DFT-HSE06 gives fluorine substituting for oxygen in amorphous Ga$_{2}$O$_{3}$ (mean value over the sites) (remark: a learned potential made the glass; not checked against measurements) an O-vacancy filling reaction energy vs. ½F$_{2}$ (q$_{empty}$ = 0, q$_{filled}$ = +1, E$_{F}$ at CBM, favorable below zero) of -3.60 eV and an O-vacancy filling reaction energy vs. ½F$_{2}$ (q$_{empty}$ = +2, q$_{filled}$ = +1, E$_{F}$ at CBM, favorable below zero) of -5.24 eV.

B3LYP-D4/C-PCM with no outer waters gives [Ru(C$_{2}$H$_{3}$O$_{2}$)(H$_{2}$O)$_{5}$]2+ in water (octahedral, doublet, ligand bound by 1 carboxyl O; ligand, in any protonation state: acetate) an O–H bond length for the most positively charged H of 0.974 Å, a vibrational zero-point energy of 471.2 kJ/mol and a coordination number of Ru of 6.

scalar-relativistic r²SCAN gives an isolated pair of neutral Ca and V atoms (lowest electronic state found, spin-unrestricted) a 2M_S at R = 0.2 Å of 1, a 2M_S at R = 0.25 Å of 1, a 2M_S at R = 0.3 Å of 1, a 2M_S at R = 0.35 Å of 1, a 2M_S at R = 0.4 Å of 1 and a 2M_S at R = 0.45 Å of 1.

transition-state theory on r²SCAN+rVV10 gives the reaction HfCl4 → HfCl3* + Cl* at a full inhibitor layer of 1-hexyne (bound by BuCCH → C6H9* + ½ H2; 6.3 per nm²), less one molecule per cell, on bare Ru(0001) surface (10 Pa gas pressure, 1.57 nm² cell) (remark: not checked against measurements; from a constrained structure, not a true saddle; the top may be a constrained point on the way into the layer; with estimated vibrations) an Arrhenius E$_{a}$ of the reaction from the adsorbed state at 250 °C of 1.11 eV, a log10 of the frequency factor for reaction of the adsorbed molecule in s⁻¹ at 250 °C of 12.0, a log10 k$_{fwd}$ (k$_{fwd}$ in s⁻¹, adsorbed reactant) at 250 °C of 1.3, a log10 of the reverse rate constant in s⁻¹ at 250 °C of 12.3 and a log10 of the forward turnover frequency in s⁻¹ at 250 °C, neglecting the reverse reaction of -8.5.